Calculated properties

NaIn2GaI4 (P2/m), neutral I-on-Na antisite, 32-atom cell / PBEsol (remark: doubtful) / net spin magnetic moment per cell: 0.495 Bohr magnetons / maximum local spin moment: 0.118 Bohr magnetons
MgTe (magnesium telluride) (R3m), Bi on the Te site (site 1 of 3), sublattice concentration 1/21 / HLE17 / net spin magnetic moment per cell: 1.015 Bohr magnetons / maximum local spin moment: 0.357 Bohr magnetons
IrSb<sub>2</sub> (P2<sub>1</sub>/c), (010) facet, 13.1 Å slab / LDA (remark: doubtful) / work function Φ: 4.80 eV
ZrPt<sub>2</sub>Se<sub>5</sub>Te (Cm), two-dimensional crystal, 1 layer thick / optB88-vdW / average electron effective mass: 0.50 m0
MoRh<sub>8</sub> (I4/mmm) / r2SCAN / calculated E<sub>g</sub>: 0.00 eV
ordered Hf<sub>0.25</sub>Zr<sub>0.75</sub>Bi (Pmmn), Na on the Hf site, sublattice concentration 1/4 / MACE-MPA-0 (machine-learned potential) / substitution energy E<sub>sub</sub>: 0.67 eV
beta-moly disilicide, Te on the Si site, sublattice concentration 1/18 / rev-vdW-DF2 (remark: doubtful: it includes the strain energy of another functional's geometry) / substitution energy E<sub>sub</sub>: 4.10 eV
V<sub>2</sub>CdBr<sub>6</sub> (C2/m), two-dimensional crystal, 1 layer thick / HSE12 (remark: not the ground state) / calculated E<sub>g</sub>: 4.11 eV